Simulation summary

| compound | case | theory | net rise of the TiCl over the first 10.25 fs [Å] | net rise of the TiCl over the first 21.51 fs [Å] | net rise of the TiCl over the first 33.32 fs [Å] | net rise of the TiCl over the first 46.19 fs [Å] | net rise of the TiCl over the first 60.48 fs [Å] | net rise of the TiCl over the first 74.55 fs [Å] |
|---|---|---|---|---|---|---|---|---|
| Cl-modified TiN(100) (8.4 Cl nm⁻² added to the bare surface) | recoil ejection of TiCl from the surface, recoil: 10.87 eV to whole TiCl, direction: outward normal, Ti-N bonds to surface: 5, depth of group's Ti below highest atom: 2.21 Å, cell: 0.71 nm², temperature: 0 K, one trajectory | r2SCAN molecular dynamics | 0.510 | 1.03 | 1.54 | 2.04 | 2.56 | 3.07 |